DFT results

According to r²SCAN, Ca on Ru's site in RuSi (space group Pm-3m) (rich limits set by the pure elements or spontaneous vacancies, ignoring other compounds) (remark: not checked against measurements; may not be converged with the cell's size) has a heat of solution of bulk calcium at the Ru-rich limit of 3.51 eV and a heat of solution of bulk calcium at the Si-rich limit of 3.24 eV.

According to PBEsol on r2SCAN geometries, an extra Co atom in amorphous Zn2SiO4 (charge 0, mean over cells' lowest sites) (remark: not checked against measurements; a learned potential made the glass; charge or spin leaves the guest in some cells) has an E_sol vs. bulk Co of 1.75 eV and an E_sol (ref. free Co atom) of -4.07 eV.

At the PBEsol on r2SCAN geometries level, substitutional magnesium on the niobium site in NbSi2 (space group P6_222) (chemical-potential range limited by precipitation of the pure elements or by vacancies forming spontaneously, without other compounds as competing phases) (remark: not checked against measurements) shows a heat of solution of bulk magnesium at the Nb-rich limit of 2.86 eV and a heat of solution of bulk magnesium at the Si-rich limit of 0.88 eV.

At the DD-PBE0 on r2SCAN geometries level, densified glassy SiO2 with a single Rh interstitial (charge state q = +2, electron chemical potential at midgap, average over the cells' most stable sites) (remark: not checked against measurements; the glass is a bond-switching model) shows an E_sol (ref. free Rh atom) of -0.25 eV.

According to RPBE on rescaled r2SCAN geometries, the V_Al–S complex in ScAl (space group Pm-3m) (S neighboring 1 Al and 4 Sc, vacancy creation included, reference states: S2(g) for added S, elemental aluminum for removed Al) (remark: not checked against measurements) has a dissolution energy neglecting zero-point vibrations of -0.85 eV and a solution energy including r2SCAN zero-point energy of -0.82 eV.

At the r2SCAN+rVV10 on r2SCAN geometries level, an excess Sn atom in a SiC:H dielectric with 42% H (charge state q = +2, electron chemical potential at midgap, average over the cells' most stable sites) (remark: not checked against measurements; the glass is a bond-switching model) shows an E_sol vs. bulk Sn of 4.57 eV and an E_sol (ref. free Sn atom) of 1.18 eV.

According to DD-PBE0 on r2SCAN geometries, an extra Sn atom in porous organosilicate glass (SiCOH) with two methyl groups to three Si (charge 0, mean over cells' lowest sites) (remark: not checked against measurements; the glass is a bond-switching model) has an E_sol (ref. free Sn atom) of -0.65 eV.

At the r²SCAN level, substitutional antimony on the carbon site in NbC (space group Fm-3m) (chemical-potential range limited by precipitation of the pure elements or by vacancies forming spontaneously, without other compounds as competing phases) (remark: not checked against measurements) shows a heat of solution of bulk antimony at the Nb-rich limit of 7.09 eV and a heat of solution of bulk antimony at the C-rich limit of 7.16 eV.

At the RPBE on r2SCAN geometries level, substitutional iridium on the silicon site in CoSi2 (space group Fm-3m) (remark: not checked against measurements) shows a solution energy of Ir relative to bulk Ir and bulk Si of 0.70 eV.

According to PBE0-D3(BJ) on r2SCAN+rVV10 geometries, one He atom in Sc2O3 (amorphous) (at the minimum-energy site of one simulation cell, centre 2.06 Å from the closest atom of the guest-free glass, closest contact He···Sc = 2.29 Å) (remark: not checked against measurements; a learned potential made the glass) has an incorporation energy relative to the isolated gas species (negative if bound) of 0.48 eV.

According to PBEsol on r2SCAN geometries, substitutional sodium on the iridium site in IrSi (space group Pnma) (remark: not checked against measurements) has a solution energy of Na relative to bulk Na and bulk Ir of 2.45 eV.

At the r²SCAN level, an extra Ag atom in borosilicate glass with four B to 15 Si (charge -1, Fermi level at mid-gap, mean over cells' lowest sites) (remark: not checked against measurements; the glass is a bond-switching model) shows an E_sol vs. bulk Ag of 4.41 eV and an E_sol (ref. free Ag atom) of 1.53 eV.

According to r²SCAN, substitutional gold on the nickel site in Ni3Si (space group Pm-3m) (chemical-potential range limited by precipitation of the pure elements or by vacancies forming spontaneously, without other compounds as competing phases) (remark: not checked against measurements) has a heat of solution of bulk gold at the Ni-rich limit of 1.52 eV and a heat of solution of bulk gold at the Si-rich limit of 0.94 eV.

According to PBEsol on rescaled r2SCAN geometries, the V_Pd–B complex in Pd2Si (space group P-62m) (lowest-energy Pd site, B coordinated by 2 Si and 4 Pd, vacancy formation energy included, B from B2H6 releasing H2, Pd referenced to the pure element) (remark: not checked against measurements; a site further from the vacancy may bind it more) has a dissolution energy neglecting zero-point vibrations of 2.82 eV and a solution energy including r2SCAN zero-point energy of 2.47 eV.

According to optB86b-vdW on r2SCAN geometries, a substitutional iridium atom in W (space group Im-3m) (remark: not checked against measurements) has an E_sol(Ir) vs. bulk Ir of 0.76 eV.

At the r2SCAN+rVV10 on rescaled r2SCAN geometries level, the V_O–I complex in IrO2 (space group P4_2/mnm) (I neighbouring 4 Ir and 6 O, vacancy creation included, I from HI precursor giving off H2, O removed to its elemental phase) (remark: not checked against measurements) shows a dissolution energy neglecting zero-point vibrations of 7.44 eV and a solution energy including r2SCAN zero-point energy of 7.48 eV.